| Crystal | Symmetry | Theory | Formation energy from the elements [eV atom⁻¹] |
|---|---|---|---|
| MnGaPaO5 | #15 | r2SCAN+U | -2.68 |
| LaCl2F | #15 | r2SCAN | -3.35 |
| ScRu2In | #225 | r2SCAN | -0.30 |
| Ti2MnCo3 | #65 | r2SCAN | -0.39 |
| Au6Sn2Si | #14 | r2SCAN | 0.03 |
| ZrNbCu | #129 | r2SCAN | -0.08 |
| C10H8AgCuN5O8 | #2 | r2SCAN+rVV10 | -0.35 |
| Ba2Au3Sn6 | P-62m | r2SCAN | -0.47 |
| Na3Mn2NpS6 | #12 | r2SCAN | -1.41 |
| YSc2Ni4Si4 | #71 | r2SCAN | -0.87 |
| C2H5ClN4 | #14 | r2SCAN+rVV10 | -0.13 |
| fcc zirconium | - | r2SCAN | 0.07 |
| Nd3Fe5O12 | Ia-3d | r2SCAN+U | -2.53 |
| ordered CsHg0.5Cd0.5Br3 | #14 | r2SCAN+rVV10 | -1.32 |
| Sc7Ni2S2 | #44 | r2SCAN | -0.96 |
| ZnBeSe2 | Pmn21 | r2SCAN | -0.86 |
| Ba3PtIn2 | #15 | r2SCAN | -0.62 |
| BaGa2Sn2 | #139 | r2SCAN | -0.43 |
| Ag2CuAlF6 | #12 | r2SCAN | -2.26 |
| WRh2Pt6 | P42/mnm | r2SCAN | -0.24 |
| SrLaScO4 | #107 | r2SCAN | -3.55 |
| Rb2TlNp2O7 | #2 | r2SCAN+U | -2.57 |
| YMgRu | #14 | r2SCAN | -0.21 |
| AcMo(PO4)2 | #147 | r2SCAN+U | -2.87 |